crystal, system, functional, remark, XPS chemical shift of Ti 2p3/2 from the substrate component [eV]
hydroxyl-covered anatase TiO2(001) with a terminal OH density of 4.7 × 10¹⁴ cm⁻², "surface Ti atom (bonded to 5 O, and to Cl of the adsorbate; 1.6 Å below the adsorbate-free surface's top heavy atom; one of 2 alike) beside intact adsorbed SiHCl3, coverage 0.78 per nm²", HSE06 ΔSCF on r2SCAN+rVV10 geometries, "its lab check passed, but had no case like this; the real surface's full reconstruction is left out; less sure for a transition metal in a compound", -0.09